First-principles data

[DFT-r2SCAN] monoclinic HfO2 (P2_1/c), (001) biaxial strain, ε = -0.75%: electron effective mass = 1.36 electron masses
[PBE+D3(BJ)] Cu2CsBr3 (Cmcm), -0.5% axial strain in the [010] direction: electron effective mass = 0.32 electron masses
[DFT-PBE] InScYN3 (Cmcm): electron effective mass = 0.41 electron masses
[GLLB-SC] ordered HfGe0.5Si0.5O4 (Cmm2), shear strain of +3.6% between the [001] and [100] directions: electron effective mass = 0.60 electron masses
[mBJ] In2SiGeO7 (Cm), in the unit cell of Y2SiGeO7: electron effective mass = 0.38 electron masses
[DFT-PBE] ordered LiCl0.75Br0.25 (C2/m), (010) biaxial strain, ε = +1.2%: electron effective mass = 0.40 electron masses
[rev-vdW-DF2] SnGeO4 (Pnc2), -1.5% biaxial strain in the (001) plane: electron effective mass = 0.19 electron masses
[PBE+D3(BJ)] InB5N6 (Amm2) (remark: doubtful): electron effective mass = 1.14 electron masses